ScCoNiGe2 (100) surface [#119], 5.7 Å film | DFT-PBEsol | DOS within ~0.2 eV of EF: 0.778 states/eV per atom | maximum atom-resolved spin moment: 0.000 μB
PtPdV6SiGe3 [#6] | HISS | theoretical electronic band gap: 0.00 eV
Cd5Zn5S8Se2 [Cm], neutral S vacancy (site 4 of 8), 40-atom cell, from the pure elements | PET-OMat-S (machine-learned potential) | energy of formation: 2.43 eV
AuAl (010) surface [#62], 7.0 Å film | DFT-HSE06 (remark: doubtful) | DOS within ~0.2 eV of EF: 0.258 states/eV per atom